DFT results

## AlInV2O8 (space group C2/m, no. 12)
r2SCAN results
remark: doubtful
electron effective mass: 4.85 m₀

## Si4GeC3 (space group Cm, no. 8)
HSE06 results
DOS near E_F (about ±0.4 eV): 0.134 states/eV per atom
energy relative to the composition-weighted average of SiGe and SiC in their C2/m forms: 120.8 meV per atom

## Sr2Mn2OSe2F2 (space group I4/mmm, no. 139), at 12 gigapascals
r2SCAN results
maximum site-projected spin moment: 4.157 μB

## LiZrRhGe (space group F-43m, no. 216)
HSE06 results
calculated lowest direct bandgap: 2.620 eV

## Pb4HgSSe4 (space group R3m, no. 160)
HSE06 results
crystal density: 6.292 g/cc
mean nearest-neighbour distance: 2.799 angstrom
cell parameter a: 4.305 angstrom
cell parameter along the c axis: 67.94 angstrom
average of the 4 shortest interatomic distances from the Pb site: 2.974 angstrom

## Cu2Co2PtNi (space group P4/mmm)
EAM (force field) results
V/N: 11.9 Å3/atom

## InGa2P3 (space group I-4m2, no. 119), biaxially strained by -2.4% in the (001) plane
r2SCAN results
cell parameter a: 3.855 angstrom
cell parameter along the c axis: 17.26 angstrom
crystal density: 4.495 g/cc
mean nearest-neighbour distance: 2.380 angstrom
shortest center-to-vertex distance in the In coordination polyhedron: 2.508 angstrom
largest In–ligand distance in the first coordination shell: 2.508 angstrom

## RbH2SI (space group Pmma)
r2SCAN results
remark: without LO-TO splitting
top zone-centre optical mode: 2535 cm^-1

## BiAlO2S (space group P4mm)
PBEsol results
hole effective mass (harmonic mean over directions): 0.540 m₀
Hill shear modulus: 54.60 GPa
aggregate Young's modulus Y (VRH): 141.7 GPa
stiffness matrix element C11: 215.0 GPa
stiffness matrix element C12: 126.3 GPa

## Fr2TlInBr6 (space group Fm-3m, no. 225)
r2SCAN results
V/N: 39.7 Å3/atom

## Sc6Ni2PdZn3 (space group Cmmm, no. 65)
optB88-vdW results
remark: doubtful: it includes the strain energy of another functional's geometry
formation energy per atom: -0.55 eV per atom

## B3As2Sb (space group Imm2, no. 44), biaxially strained by -1.2% in the (010) plane
HSE06 results
calculated bandgap energy: 1.31 eV

## Hg2Mg3S3Te2 (space group R3m)
PBEsol results
V/N: 27.3 Å3/atom

## Bi2InTeSe3Cl (space group Cm, no. 8)
PBEsol results
crystal density: 7.053 g/cc
mean nearest-neighbour distance: 2.811 angstrom
cell parameter a: 13.04 angstrom
unit-cell edge length b: 4.087 angstrom
cell parameter along the c axis: 9.419 angstrom
lattice parameter β (conventional cell): 119.0 degrees

## TiAl3-type Pd3In (space group I4/mmm, no. 139)
MVS results
DOS near E_F (about ±0.2 eV): 0.353 states/eV per atom
Fermi-surface average of v_F: 7.459 10⁵ m/s

## Ti3NbAl2Ru6 (space group C2/m, no. 12)
PET-OMat-S (machine-learned potential) results
incompressibility: 207 GPa